RuAl in Pm-3m, step along [011] on the Al-ended (100) surface, unreconstructed, one layer high, from the vicinal (6 -1 1) surface with terraces 12.6 Å wide, second lowest-energy edge termination in PBEsol at midway chemical potentials, whose least coordinated atom is Al with 4 neighbours, with 1 more Al atom per period than the crystal and its terraces would have by RPBE on rescaled PBEsol geometries (remark: such dipoles came out smaller than the few measured ones) => dipole moment per step-edge period μ_step (positive for a work function decrease) -0.681 D
cobalt disilicide, open step along [11-2] on the (111) surface, cubic fluorite, unreconstructed, terrace termination: full Si-Co-Si layer, step height: one layer, vicinal plane: (132), terrace width: 7.5 Å, edge: second lowest in PBEsol energy at midpoint μ, least coordinated edge atom: Si (CN 5), edge composition: stoichiometric by r2SCAN+rVV10 on rescaled PBEsol geometries (remark: such dipoles came out smaller than the few measured ones) => dipole moment per step-edge period μ_step (positive for a work function decrease) 0.405 D
NiAl in Pm-3m, step along [011] on the Al-ended (100) surface, unreconstructed, one layer high, from the vicinal (6 -1 1) surface with terraces 12.2 Å wide, second lowest-energy edge termination in PBEsol at midway chemical potentials, whose least coordinated atom is Al with 6 neighbours, stoichiometric by LDA on rescaled PBEsol geometries (remark: such dipoles came out smaller than the few measured ones) => dipole moment per step-edge period μ_step (positive for a work function decrease) 0.070 D
copper in Fm-3m, step along [1-12] on the (110) surface, obtained from the unreconstructed stepped (11 9 -1) surface with single-layer steps and 10.3 Å terraces by LDA on rescaled PBEsol geometries (remark: rough, as it depends on the slab's thickness; such dipoles came out smaller than the few measured ones) => dipole moment per step-edge period μ_step (positive for a work function decrease) 0.005 D
titanium nitride in Fm-3m, B step (close-packed, with a triangular microfacet) on the N-ended (111) surface, stepped (331) surface, 6.0 Å terraces separated by unreconstructed monolayer-high steps, edge termination favored by PBEsol at the middle of the chemical potential range, least coordinated site N with 3 neighbors, 0.67 N atoms per period short of the bulk-plus-terrace count by r2SCAN+rVV10 on rescaled PBEsol geometries (remark: such dipoles came out smaller than the few measured ones) => dipole moment per step-edge period μ_step (positive for a work function decrease) 1.544 D